First-principles data

At the PET-MAD-S 1.6 (machine-learned potential) level, BaCaSeTe (R3m) shows a bulk modulus B of 40 GPa. According to SevenNet-l3i5 (machine-learned potential), cubic K2 P1 Rb1 (#221) has a bulk modulus B of 9 GPa. At the MACE-MPA-0 (machine-learned potential) level, orthorhombic Bi1 Cd1 In1 (#62) shows a bulk modulus B of 34 GPa. At the HSE06 level, monoclinic Ba2 Cu1 Pt1 (#11) shows a bulk modulus B of 24 GPa. According to SevenNet-0 (machine-learned potential), rhombohedral Cd1 F6 Ir1 (#148) (lattice parameters set to HgIrF6 values) has a bulk modulus B of 12 GPa. According to PBEsol, tetragonal Ca2 Lu1 P3 Pd7 (#119) has a bulk modulus B of 132 GPa. At the MACE-MPA-0 (machine-learned potential) level, trigonal Ni2 Pd1 (#164) shows a bulk modulus B of 189 GPa. At the r2SCAN level, NaSe (Cmce) (remark: doubtful: it relaxed to a cell whose proportions differ from the given one's by over 8%) shows a bulk modulus B of 20 GPa. According to LDA, tetragonal Cr1 Pt6 Y1 (#123) has a bulk modulus B of 241 GPa. At the PET-OMat-S (machine-learned potential) level, A15 Zr3Sn shows a bulk modulus B of 95 GPa. According to PBEsol, tetragonal Co1 Fe2 Ni4 Pt1 (#123) has a bulk modulus B of 225 GPa. At the WC level, cubic Fe2 Sn1 Zr1 (#225) shows a bulk modulus B of 190 GPa. According to PET-OMat-S (machine-learned potential), rhombohedral Na1 Rh1 S2 (#166) has a bulk modulus B of 66 GPa. At the PET-MAD-S 1.6 (machine-learned potential) level, ScPd6Si2 (P-62m) shows a bulk modulus B of 152 GPa. At the PBEsol level, tetragonal Fe1 Lu4 Mg3 (#123) shows a bulk modulus B of 55 GPa. According to GFN1-xTB (tight binding), tetragonal Cd1 Cu2 I4 (#121) has a bulk modulus B of 20 GPa. According to r2SCAN, cubic Au1 Ca1 Cd1 La1 (#216) has a bulk modulus B of 54 GPa. According to PET-OMAD-S (machine-learned potential), GeHf5N8 (F-43m) has a bulk modulus B of 219 GPa. According to SevenNet-0 (machine-learned potential), tetragonal Ni1 Ta4 (#87) (remark: doubtful: it relaxed to a cell whose proportions differ from the given one's by over 8%) has a bulk modulus B of 202 GPa. At the HSE06 level, rhombohedral Cu1 Hf3 Pt1 Zr3 (#146) shows a bulk modulus B of 128 GPa. At the BEEF-vdW level, orthorhombic Cs2 O2 Pd1 (#71) shows a bulk modulus B of 44 GPa. According to PBEsol, tetragonal H5 In1 Rb2 (#123) (lattice parameters set to K2InH5 values) has a bulk modulus B of 25 GPa. At the LDA level, rhombohedral As2 Y3 (#166) shows a bulk modulus B of 63 GPa. At the r2SCAN level, cubic Mo1 Ta1 W2 (#225) shows a bulk modulus B of 279 GPa. According to MACE-MPA-0 (machine-learned potential), hexagonal Hf1 O1 Sc2 (#194) has a bulk modulus B of 119 GPa. According to HSE06, LaMnAl6 (P4/mmm) (remark: doubtful) has a bulk modulus B of 71 GPa. At the BEEF-vdW level, rhombohedral Cs1 Rh1 S2 (#160) shows a bulk modulus B of 59 GPa. According to MACE-MPA-0 (machine-learned potential), monoclinic S1 Se1 Te4 Zn6 (#8) has a bulk modulus B of 22 GPa. At the PET-MAD-S 1.6 (machine-learned potential) level, monoclinic As1 Cu1 Li2 S4 (#7) shows a bulk modulus B of 43 GPa. At the MACE-MPA-0 (machine-learned potential) level, TiPtCoCu (Pmmm) shows a bulk modulus B of 202 GPa. At the r2SCAN level, rhombohedral Cu1 F6 Y1 (#148) shows a bulk modulus B of 25 GPa. According to r2SCAN, trigonal Be2 Ca3 Cu2 P4 (#164) has a bulk modulus B of 83 GPa.